Computed values

1. CaZn<sub>2</sub>F<sub>6</sub> (C2/m), hole carriers: r2SCAN with spin–orbit coupling Seebeck coefficient S at T = 900 K and doping concentration 1e+18 cm⁻³ 865 μV/K, Seebeck coefficient S at T = 900 K and doping concentration 1e+19 cm⁻³ 667 μV/K, Seebeck coefficient S at T = 900 K and doping concentration 1e+20 cm⁻³ 469 μV/K, Seebeck coefficient S at T = 900 K and doping concentration 1e+21 cm⁻³ 271 μV/K
2. ZnTaO<sub>3</sub> (P-1), hole carriers: r2SCAN with spin–orbit coupling Seebeck coefficient S at T = 900 K and doping concentration 1e+18 cm⁻³ 712 μV/K, Seebeck coefficient S at T = 900 K and doping concentration 1e+19 cm⁻³ 514 μV/K, Seebeck coefficient S at T = 900 K and doping concentration 1e+20 cm⁻³ 317 μV/K, Seebeck coefficient S at T = 900 K and doping concentration 1e+21 cm⁻³ 138 μV/K
3. Sr6Se5 (C2/m), electrons: r2SCAN with spin–orbit coupling (remark: The undoped crystal's own electrons and holes change the coefficient by 10 μV/K or more up to 10¹⁹ per cm³ at 600 K and up to 10²⁰ at 900 K, and the second set's often at heavier doping and lower temperature too. Those values hang on the gap, and on giving electrons and holes the same relaxation time. r2SCAN usually makes a gap too narrow. HSE06 gives these bands a gap of 0.71 eV) Seebeck coefficient S at T = 900 K and doping concentration 1e+18 cm⁻³ -262 μV/K, Seebeck coefficient S at T = 900 K and doping concentration 1e+19 cm⁻³ -268 μV/K, Seebeck coefficient S at T = 900 K and doping concentration 1e+20 cm⁻³ -246 μV/K, Seebeck coefficient S at T = 900 K and doping concentration 1e+21 cm⁻³ -91 μV/K
4. lutetium oxide (Ia-3), electron carriers: HSE06 with spin–orbit coupling Seebeck coefficient S at T = 900 K and doping concentration 1e+18 cm⁻³ -529 μV/K, Seebeck coefficient S at T = 900 K and doping concentration 1e+19 cm⁻³ -333 μV/K, Seebeck coefficient S at T = 900 K and doping concentration 1e+20 cm⁻³ -152 μV/K
5. Ba2LaAg5S6 (C2/m), electrons: r2SCAN with spin–orbit coupling Seebeck coefficient S at T = 900 K and doping concentration 1e+18 cm⁻³ -608 μV/K, Seebeck coefficient S at T = 900 K and doping concentration 1e+19 cm⁻³ -410 μV/K, Seebeck coefficient S at T = 900 K and doping concentration 1e+20 cm⁻³ -216 μV/K, Seebeck coefficient S at T = 900 K and doping concentration 1e+21 cm⁻³ -57 μV/K
6. ordered Mg<sub>0.75</sub>Hg<sub>0.25</sub>Se (P-43m), electron carriers: r2SCAN with spin–orbit coupling Seebeck coefficient S at T = 900 K and doping concentration 1e+18 cm⁻³ -422 μV/K, Seebeck coefficient S at T = 900 K and doping concentration 1e+19 cm⁻³ -233 μV/K, Seebeck coefficient S at T = 900 K and doping concentration 1e+20 cm⁻³ -98 μV/K
7. strontium nitride hydride (R-3m), electron carriers: HSE06 with spin–orbit coupling Seebeck coefficient S at T = 900 K and doping concentration 1e+18 cm⁻³ -700 μV/K, Seebeck coefficient S at T = 900 K and doping concentration 1e+19 cm⁻³ -502 μV/K, Seebeck coefficient S at T = 900 K and doping concentration 1e+20 cm⁻³ -307 μV/K, Seebeck coefficient S at T = 900 K and doping concentration 1e+21 cm⁻³ -137 μV/K
8. Bi<sub>14</sub>O<sub>16</sub>(SeO<sub>4</sub>)<sub>5</sub> (C2), electron carriers: r2SCAN with spin–orbit coupling Seebeck coefficient S at T = 900 K and doping concentration 1e+18 cm⁻³ -612 μV/K, Seebeck coefficient S at T = 900 K and doping concentration 1e+19 cm⁻³ -414 μV/K, Seebeck coefficient S at T = 900 K and doping concentration 1e+20 cm⁻³ -218 μV/K, Seebeck coefficient S at T = 900 K and doping concentration 1e+21 cm⁻³ -56 μV/K
9. GaC<sub>4</sub>N<sub>2</sub>H<sub>4</sub>Cl<sub>3</sub> (C2/c), electron carriers: r2SCAN with spin–orbit coupling Seebeck coefficient S at T = 900 K and doping concentration 1e+18 cm⁻³ -760 μV/K, Seebeck coefficient S at T = 900 K and doping concentration 1e+19 cm⁻³ -562 μV/K, Seebeck coefficient S at T = 900 K and doping concentration 1e+20 cm⁻³ -363 μV/K, Seebeck coefficient S at T = 900 K and doping concentration 1e+21 cm⁻³ -160 μV/K
10. Sr<sub>5</sub>Bi<sub>2</sub>OS (P4/mmm), electron carriers: r2SCAN with spin–orbit coupling (remark: The undoped crystal's own electrons and holes change the coefficient by 10 μV/K or more up to 10¹⁸ per cm³ at 900 K, and the second set's often at heavier doping and lower temperature too. Those values hang on the gap, and on giving electrons and holes the same relaxation time. r2SCAN usually makes a gap too narrow. HSE06 gives these bands a gap of 0.90 eV) Seebeck coefficient S at T = 900 K and doping concentration 1e+18 cm⁻³ -408 μV/K, Seebeck coefficient S at T = 900 K and doping concentration 1e+19 cm⁻³ -356 μV/K, Seebeck coefficient S at T = 900 K and doping concentration 1e+20 cm⁻³ -191 μV/K, Seebeck coefficient S at T = 900 K and doping concentration 1e+21 cm⁻³ -97 μV/K
11. NaBa<sub>4</sub>B<sub>3</sub>N<sub>6</sub> (Im-3m), electron carriers: r2SCAN with spin–orbit coupling Seebeck coefficient S at T = 900 K and doping concentration 1e+18 cm⁻³ -708 μV/K, Seebeck coefficient S at T = 900 K and doping concentration 1e+19 cm⁻³ -510 μV/K, Seebeck coefficient S at T = 900 K and doping concentration 1e+20 cm⁻³ -317 μV/K, Seebeck coefficient S at T = 900 K and doping concentration 1e+21 cm⁻³ -150 μV/K
12. LaIrGe3 (I4mm), electrons: r2SCAN with spin–orbit coupling (remark: The undoped crystal's own electrons and holes change the coefficient by 10 μV/K or more up to 10²¹ per cm³ at 300 K, up to 10²¹ at 600 K and up to 10²¹ at 900 K, and the second set's often at heavier doping and lower temperature too. Those values, of which some even have their sign reversed, hang on the overlap, and on giving electrons and holes the same relaxation time. HSE06 gives these bands no gap) Seebeck coefficient S at T = 900 K and doping concentration 1e+18 cm⁻³ 4 μV/K, Seebeck coefficient S at T = 900 K and doping concentration 1e+19 cm⁻³ 4 μV/K, Seebeck coefficient S at T = 900 K and doping concentration 1e+20 cm⁻³ 4 μV/K, Seebeck coefficient S at T = 900 K and doping concentration 1e+21 cm⁻³ 2 μV/K
13. magnesium cyanamide (P6<sub>3</sub>/mmc), electron carriers: r2SCAN with spin–orbit coupling Seebeck coefficient S at T = 900 K and doping concentration 1e+18 cm⁻³ -728 μV/K, Seebeck coefficient S at T = 900 K and doping concentration 1e+19 cm⁻³ -530 μV/K, Seebeck coefficient S at T = 900 K and doping concentration 1e+20 cm⁻³ -334 μV/K, Seebeck coefficient S at T = 900 K and doping concentration 1e+21 cm⁻³ -155 μV/K
14. MgTe<sub>2</sub>O<sub>5</sub> (Pbcn), hole carriers: HSE06 with spin–orbit coupling Seebeck coefficient S at T = 900 K and doping concentration 1e+18 cm⁻³ 600 μV/K, Seebeck coefficient S at T = 900 K and doping concentration 1e+19 cm⁻³ 403 μV/K, Seebeck coefficient S at T = 900 K and doping concentration 1e+20 cm⁻³ 212 μV/K, Seebeck coefficient S at T = 900 K and doping concentration 1e+21 cm⁻³ 70 μV/K
15. Sc<sub>3</sub>GaO<sub>6</sub> (Cmc2<sub>1</sub>), hole carriers: r2SCAN with spin–orbit coupling Seebeck coefficient S at T = 900 K and doping concentration 1e+18 cm⁻³ 789 μV/K, Seebeck coefficient S at T = 900 K and doping concentration 1e+19 cm⁻³ 591 μV/K, Seebeck coefficient S at T = 900 K and doping concentration 1e+20 cm⁻³ 395 μV/K, Seebeck coefficient S at T = 900 K and doping concentration 1e+21 cm⁻³ 214 μV/K
16. BaTiGe<sub>2</sub>O<sub>7</sub> (C2), hole carriers: r2SCAN with spin–orbit coupling Seebeck coefficient S at T = 900 K and doping concentration 1e+18 cm⁻³ 815 μV/K, Seebeck coefficient S at T = 900 K and doping concentration 1e+19 cm⁻³ 616 μV/K, Seebeck coefficient S at T = 900 K and doping concentration 1e+20 cm⁻³ 418 μV/K, Seebeck coefficient S at T = 900 K and doping concentration 1e+21 cm⁻³ 224 μV/K
17. stannous sulfate (Pnma), hole carriers: r2SCAN with spin–orbit coupling Seebeck coefficient S at T = 900 K and doping concentration 1e+18 cm⁻³ 767 μV/K, Seebeck coefficient S at T = 900 K and doping concentration 1e+19 cm⁻³ 569 μV/K, Seebeck coefficient S at T = 900 K and doping concentration 1e+20 cm⁻³ 371 μV/K, Seebeck coefficient S at T = 900 K and doping concentration 1e+21 cm⁻³ 179 μV/K
18. CuMg<sub>2</sub>GaSe<sub>4</sub> (I-42m), hole carriers: r2SCAN with spin–orbit coupling Seebeck coefficient S at T = 900 K and doping concentration 1e+18 cm⁻³ 820 μV/K, Seebeck coefficient S at T = 900 K and doping concentration 1e+19 cm⁻³ 627 μV/K, Seebeck coefficient S at T = 900 K and doping concentration 1e+20 cm⁻³ 430 μV/K, Seebeck coefficient S at T = 900 K and doping concentration 1e+21 cm⁻³ 238 μV/K
19. RbCaAs (P4/nmm), holes: HSE06 with spin–orbit coupling Seebeck coefficient S at T = 900 K and doping concentration 1e+18 cm⁻³ 854 μV/K, Seebeck coefficient S at T = 900 K and doping concentration 1e+19 cm⁻³ 656 μV/K, Seebeck coefficient S at T = 900 K and doping concentration 1e+20 cm⁻³ 457 μV/K, Seebeck coefficient S at T = 900 K and doping concentration 1e+21 cm⁻³ 258 μV/K
20. Ca<sub>7</sub>NbSi<sub>2</sub>N<sub>9</sub> (P2<sub>1</sub>/m), electron carriers: HSE06 with spin–orbit coupling Seebeck coefficient S at T = 900 K and doping concentration 1e+18 cm⁻³ -614 μV/K, Seebeck coefficient S at T = 900 K and doping concentration 1e+19 cm⁻³ -416 μV/K, Seebeck coefficient S at T = 900 K and doping concentration 1e+20 cm⁻³ -223 μV/K, Seebeck coefficient S at T = 900 K and doping concentration 1e+21 cm⁻³ -62 μV/K
21. CuAlGeSe<sub>4</sub> (I-4), electron carriers: r2SCAN with spin–orbit coupling Seebeck coefficient S at T = 900 K and doping concentration 1e+18 cm⁻³ -654 μV/K, Seebeck coefficient S at T = 900 K and doping concentration 1e+19 cm⁻³ -462 μV/K, Seebeck coefficient S at T = 900 K and doping concentration 1e+20 cm⁻³ -271 μV/K, Seebeck coefficient S at T = 900 K and doping concentration 1e+21 cm⁻³ -113 μV/K
22. CaLu<sub>2</sub>O<sub>4</sub> (Pnma), electron carriers: HSE06 with spin–orbit coupling Seebeck coefficient S at T = 900 K and doping concentration 1e+18 cm⁻³ -610 μV/K, Seebeck coefficient S at T = 900 K and doping concentration 1e+19 cm⁻³ -412 μV/K, Seebeck coefficient S at T = 900 K and doping concentration 1e+20 cm⁻³ -220 μV/K, Seebeck coefficient S at T = 900 K and doping concentration 1e+21 cm⁻³ -70 μV/K
23. chalcopyrite ZnGeSb2 (I-42d), electrons: r2SCAN with spin–orbit coupling (remark: The undoped crystal's own electrons and holes change the coefficient by 10 μV/K or more up to 10¹⁸ per cm³ at 300 K, up to 10¹⁹ at 600 K and up to 10²⁰ at 900 K, and the second set's often at heavier doping and lower temperature too. Those values hang on the gap, and on giving electrons and holes the same relaxation time. r2SCAN usually makes a gap too narrow. HSE06 gives these bands a gap of 0.47 eV) Seebeck coefficient S at T = 900 K and doping concentration 1e+18 cm⁻³ -106 μV/K, Seebeck coefficient S at T = 900 K and doping concentration 1e+19 cm⁻³ -160 μV/K, Seebeck coefficient S at T = 900 K and doping concentration 1e+20 cm⁻³ -209 μV/K, Seebeck coefficient S at T = 900 K and doping concentration 1e+21 cm⁻³ -90 μV/K
24. Ag2GaAlS4 (I-4), electrons: HSE06 with spin–orbit coupling Seebeck coefficient S at T = 900 K and doping concentration 1e+18 cm⁻³ -446 μV/K, Seebeck coefficient S at T = 900 K and doping concentration 1e+19 cm⁻³ -253 μV/K, Seebeck coefficient S at T = 900 K and doping concentration 1e+20 cm⁻³ -95 μV/K